DFT results

According to r²SCAN, Ta7Co6 μ phase has a D(EF) with spin-orbit interaction of 0.96 per eV per atom and a cohesive energy including spin-orbit coupling of 6.34 eV per atom.

According to r2SCAN+rVV10, Rb3YTh2Te6 in C2/m has a D(EF) with spin-orbit interaction of 0.54 per eV per atom.

According to r²SCAN, TiTaMn2 in P4/mmm has a D(EF) with spin-orbit interaction of 0.53 per eV per atom and a cohesive energy including spin-orbit coupling of 4.78 eV per atom.

According to r²SCAN, fluorite-type platinum dialuminide in Fm-3m has a D(EF) with spin-orbit interaction of 0.39 per eV per atom and a cohesive energy including spin-orbit coupling of 5.07 eV per atom.

At the r²SCAN level, Nb6WFe in I4/mmm shows a D(EF) with spin-orbit interaction of 0.76 per eV per atom and a cohesive energy including spin-orbit coupling of 6.25 eV per atom.

At the r2SCAN+rVV10 level, BaYNiTe3 in C2/m shows a D(EF) with spin-orbit interaction of 0.27 per eV per atom.

At the r²SCAN level, Ti6MnSn2 in P-62m shows a D(EF) with spin-orbit interaction of 0.64 per eV per atom.

According to r²SCAN, ScHf2Ni4Ge4 in Immm has a D(EF) with spin-orbit interaction of 0.54 per eV per atom.

According to r²SCAN, Ag2AuZn7 in Cm has a D(EF) with spin-orbit interaction of 0.25 per eV per atom.

According to r²SCAN, Ca2Pt2Zn3 in C2/m has a D(EF) with spin-orbit interaction of 0.46 per eV per atom and a cohesive energy including spin-orbit coupling of 3.41 eV per atom.

At the r²SCAN level, Mg4Pd2Pt in R-3m shows a D(EF) with spin-orbit interaction of 0.36 per eV per atom.

At the r²SCAN level, BaIrSn in P2_1/c shows a D(EF) with spin-orbit interaction of 0.50 per eV per atom.

According to r²SCAN, Sc8Te in P-62m has a D(EF) with spin-orbit interaction of 0.97 per eV per atom.

According to r²SCAN, Ba2Sn7 in R-3m has a D(EF) with spin-orbit interaction of 0.58 per eV per atom.

At the r2SCAN+rVV10 level, Dy6FeSb2 in P-62m (remark: 4f levels left out) shows a D(EF) with spin-orbit interaction of 0.77 per eV per atom.

According to r2SCAN+U+rVV10, Tl2MnBr4Cl in P4/mmm has a D(EF) with spin-orbit interaction of 0.16 per eV per atom.

At the r²SCAN level, ordered FeTe0.5S1.5 in Pm shows a D(EF) with spin-orbit interaction of 0.40 per eV per atom.

At the r2SCAN+rVV10 level, mercury selenide (HgSe) in Pmmn shows a D(EF) with spin-orbit interaction of 0.002 per eV per atom.

According to r²SCAN, CaZnSn in P63mc has a D(EF) with spin-orbit interaction of 0.09 per eV per atom.

At the r²SCAN level, CoZnSb in F-43m shows a D(EF) with spin-orbit interaction of 0.69 per eV per atom.

At the r²SCAN level, La3NiPt2Sn3 in P-62m shows a D(EF) with spin-orbit interaction of 0.33 per eV per atom.

According to r²SCAN, BaAu2Zn3 in C2/m has a D(EF) with spin-orbit interaction of 0.34 per eV per atom.

At the r²SCAN level, DyNiSn in P-62m shows a D(EF) with spin-orbit interaction of 0.35 per eV per atom.

According to r²SCAN, Pd2Pt3Al2 in C2/m has a D(EF) with spin-orbit interaction of 0.51 per eV per atom.